First-principles data

We ran DFT (r2SCAN) on Mg4Ga2N (space group I41/amd) and found that its Ga 4s orbital occupancy per atom is 1.4, its occupied Ga 4s band centre relative to EF is -6.30 eV, its Ga 4p orbital occupancy per atom is 3.2, its occupied Ga 4p band centre relative to EF is -2.72 eV, its N 2p orbital occupancy per atom is 5.0 and its occupied N 2p band centre relative to EF is -4.11 eV.
We ran r2SCAN+rVV10 on La4N2S3 (space group C2/m) and found that its La 5d orbital occupancy per atom is 1.7, its band center ε_5d − E_VBM of occupied La states is -2.39 eV, its La 4f orbital occupancy per atom is 0.2, its band center ε_4f − E_VBM of occupied La states is -1.05 eV, its N 2p orbital occupancy per atom is 3.8 and its band center ε_2p − E_VBM of occupied N states is -0.86 eV.
We ran DFT (r2SCAN) on Nb10Si7 (space group P-31m) and found that its Nb 4d orbital occupancy per atom is 4.4, its occupied Nb 4d band centre relative to EF is -2.73 eV, its Si 3p orbital occupancy per atom is 2.8 and its occupied Si 3p band centre relative to EF is -3.68 eV.
We ran DFT (r2SCAN) on Ge3Rh4SbSr2 (space group P-4m2) and found that its Sb 5s orbital occupancy per atom is 1.6, its occupied Sb 5s band centre relative to EF is -10.25 eV, its Sb 5p orbital occupancy per atom is 3.4 and its occupied Sb 5p band centre relative to EF is -3.93 eV.
When In3MgNi (space group P21/m) is calculated with DFT (r2SCAN), the Ni 3d orbital occupancy per atom is 9.0, the occupied Ni 3d band centre relative to EF is -1.79 eV, the In 5s orbital occupancy per atom is 1.2, the occupied In 5s band centre relative to EF is -5.80 eV, the In 5p orbital occupancy per atom is 2.3 and the occupied In 5p band centre relative to EF is -3.45 eV.
When BaIn2Pd2 (space group P4/nmm) is calculated with DFT (r2SCAN), the Ba 5p orbital occupancy per atom is 5.9, the occupied Ba 5p band centre relative to EF is -13.63 eV, the Pd 4d orbital occupancy per atom is 9.4, the occupied Pd 4d band centre relative to EF is -2.89 eV, the In 5s orbital occupancy per atom is 1.4 and the occupied In 5s band centre relative to EF is -5.46 eV.
When Ag2PuSe4Tl2 (space group C2/m) is calculated with r2SCAN+rVV10, the Pu 5f orbital occupancy per atom is 5.2, the band center ε_5f − E_VBM of occupied Pu states is -1.27 eV, the Se 4p orbital occupancy per atom is 4.5 and the band center ε_4p − E_VBM of occupied Se states is -2.23 eV.
When F2O5Sb4 (space group P21/c) is calculated with r2SCAN+rVV10, the F 2p orbital occupancy per atom is 5.6 and the band center ε_2p − E_VBM of occupied F states is -3.94 eV.
We ran DFT (r2SCAN) on KCoTiS3 (space group P21/m) and found that its S 3p orbital occupancy per atom is 4.8 and its band center ε_3p − E_VBM of occupied S states is -3.62 eV.
When HfPt2Y (space group P21/m) is calculated with DFT (r2SCAN), the Y 4d orbital occupancy per atom is 2.0, the occupied Y 4d band centre relative to EF is -2.58 eV, the Hf 5d orbital occupancy per atom is 2.9, the occupied Hf 5d band centre relative to EF is -3.34 eV, the Pt 5d orbital occupancy per atom is 8.9 and the occupied Pt 5d band centre relative to EF is -3.90 eV.
We ran DFT (r2SCAN) on Al5GaV6 (space group Immm) and found that its V 3d orbital occupancy per atom is 4.0, its occupied V 3d band centre relative to EF is -1.96 eV, its Ga 4s orbital occupancy per atom is 1.1, its occupied Ga 4s band centre relative to EF is -7.64 eV, its Ga 4p orbital occupancy per atom is 2.5 and its occupied Ga 4p band centre relative to EF is -3.95 eV.
When In3La5O (space group I4/mcm) is calculated with DFT (r2SCAN), the La 5d orbital occupancy per atom is 1.8, the occupied La 5d band centre relative to EF is -1.78 eV, the La 4f orbital occupancy per atom is 0.1, the occupied La 4f band centre relative to EF is -1.64 eV, the In 5s orbital occupancy per atom is 1.2 and the occupied In 5s band centre relative to EF is -5.20 eV.
We ran DFT (r2SCAN) on AuNa2NpO6 (space group C2/m) and found that its Au 5d orbital occupancy per atom is 8.7, its band center ε_5d − E_VBM of occupied Au states is -3.79 eV, its Np 6d orbital occupancy per atom is 1.8, its band center ε_6d − E_VBM of occupied Np states is -3.81 eV, its Np 5f orbital occupancy per atom is 3.5 and its band center ε_5f − E_VBM of occupied Np states is -2.46 eV.
We ran r2SCAN+rVV10 on KAgSn2Br6 (space group P1) and found that its Sn 5p orbital occupancy per atom is 1.5, its Br 4p orbital occupancy per atom is 5.4 and its band center ε_4p − E_VBM of occupied Br states is -2.26 eV.
We ran DFT (r2SCAN) on ordered PbHf0.2Ti0.8O3 (space group Cm) and found that its Ti 3d orbital occupancy per atom is 2.0, its band center ε_3d − E_VBM of occupied Ti states is -3.59 eV, its O 2p orbital occupancy per atom is 4.9 and its band center ε_2p − E_VBM of occupied O states is -2.80 eV.
When Sr4Cu3Ga (space group Pmm2) is calculated with DFT (r2SCAN), the Cu 3d orbital occupancy per atom is 9.9, the occupied Cu 3d band centre relative to EF is -2.94 eV, the Ga 4s orbital occupancy per atom is 1.7, the occupied Ga 4s band centre relative to EF is -6.03 eV, the Ga 4p orbital occupancy per atom is 3.2 and the occupied Ga 4p band centre relative to EF is -1.55 eV.
When Cl4SbTl (space group P21/c) is calculated with r2SCAN+rVV10, the Cl 3p orbital occupancy per atom is 5.4 and the band center ε_3p − E_VBM of occupied Cl states is -2.04 eV.
When RuTe4W2 (space group P1) is calculated with r2SCAN+rVV10, the Te 5p orbital occupancy per atom is 4.2 and the band center ε_5p − E_VBM of occupied Te states is -3.32 eV.
We ran DFT (r2SCAN) on CGaTa2 (space group R-3m) and found that its C 2p orbital occupancy per atom is 3.2 and its occupied C 2p band centre relative to EF is -5.50 eV.
We ran r2SCAN+rVV10 on Nd(HSeO3)(SeO3)·2H2O (space group P212121) and found that its Nd 5d orbital occupancy per atom is 1.1, its band center ε_5d − E_VBM of occupied Nd states is -2.99 eV, its H 1s orbital occupancy per atom is 0.4, its band center ε_1s − E_VBM of occupied H states is -6.27 eV, its Se 4p orbital occupancy per atom is 2.1 and its band center ε_4p − E_VBM of occupied Se states is -4.41 eV.
When AgCu10La (space group Pmmm) is calculated with DFT (r2SCAN), the La 5d orbital occupancy per atom is 2.5, the occupied La 5d band centre relative to EF is -3.02 eV, the La 4f orbital occupancy per atom is 0.2, the occupied La 4f band centre relative to EF is -2.42 eV, the Cu 3d orbital occupancy per atom is 9.8 and the occupied Cu 3d band centre relative to EF is -3.12 eV.
When Hf2BiSb (space group P4mm) is calculated with DFT (r2SCAN), the Sb 5s orbital occupancy per atom is 1.6, the occupied Sb 5s band centre relative to EF is -9.25 eV, the Sb 5p orbital occupancy per atom is 3.5 and the occupied Sb 5p band centre relative to EF is -2.69 eV.
When AlB6Ba7O18 (space group R-3) is calculated with DFT (r2SCAN), the O 2p orbital occupancy per atom is 5.1 and the occupied O 2p band centre relative to EF is -2.34 eV.
We ran r2SCAN+rVV10 on C13H13Cl2NO (space group P21) and found that its C 2p orbital occupancy per atom is 2.8, its band center ε_2p − E_VBM of occupied C states is -4.74 eV, its H 1s orbital occupancy per atom is 0.7, its band center ε_1s − E_VBM of occupied H states is -5.14 eV, its O 2p orbital occupancy per atom is 4.3 and its band center ε_2p − E_VBM of occupied O states is -3.87 eV.
We ran r2SCAN+rVV10 on C10H15NO (space group P21) and found that its N 2p orbital occupancy per atom is 3.5 and its band center ε_2p − E_VBM of occupied N states is -4.14 eV.
We ran DFT (r2SCAN) on MoSi2-type PdTi2 (space group I4/mmm) and found that its Ti 3d orbital occupancy per atom is 2.9, its occupied Ti 3d band centre relative to EF is -1.55 eV, its Pd 4d orbital occupancy per atom is 9.2 and its occupied Pd 4d band centre relative to EF is -4.09 eV.
We ran DFT (r2SCAN) on LaAlIrO6 (space group P-31c) and found that its La 5d orbital occupancy per atom is 1.0, its band center ε_5d − E_VBM of occupied La states is -3.46 eV, its La 4f orbital occupancy per atom is 0.2, its band center ε_4f − E_VBM of occupied La states is -2.30 eV, its Al 3p orbital occupancy per atom is 0.6 and its band center ε_3p − E_VBM of occupied Al states is -4.37 eV.
We ran r2SCAN+rVV10 on AtNTh (space group P4/nmm) and found that its Th 6d orbital occupancy per atom is 1.9, its band center ε_6d − E_VBM of occupied Th states is -2.54 eV, its Th 5f orbital occupancy per atom is 0.7, its band center ε_5f − E_VBM of occupied Th states is -1.34 eV, its N 2p orbital occupancy per atom is 3.8 and its band center ε_2p − E_VBM of occupied N states is -1.77 eV.
We ran DFT (r2SCAN) on GdPPt (space group P-6m2) and found that its P 3p orbital occupancy per atom is 3.8 and its occupied P 3p band centre relative to EF is -4.04 eV.
We ran r2SCAN+rVV10 on Na4UZr3Te8 (space group R-3m) and found that its U 6d orbital occupancy per atom is 2.5, its U 5f orbital occupancy per atom is 3.1, its occupied U 5f band centre relative to EF is -0.97 eV, its Zr 4d orbital occupancy per atom is 2.9, its occupied Zr 4d band centre relative to EF is -2.84 eV and its Te 5s orbital occupancy per atom is 1.7.
When CoFe6Ge (space group R-3m) is calculated with DFT (r2SCAN), the Ge 4p orbital occupancy per atom is 3.4 and the occupied Ge 4p band centre relative to EF is -4.65 eV.
We ran r2SCAN+rVV10 on TiMo2Se4S2 (space group P3m1) and found that its Ti 3d orbital occupancy per atom is 2.7, its Mo 4d orbital occupancy per atom is 5.2, its occupied Mo 4d band centre relative to EF is -2.82 eV, its Se 4p orbital occupancy per atom is 4.2, its occupied Se 4p band centre relative to EF is -3.32 eV and its S 3p orbital occupancy per atom is 4.5.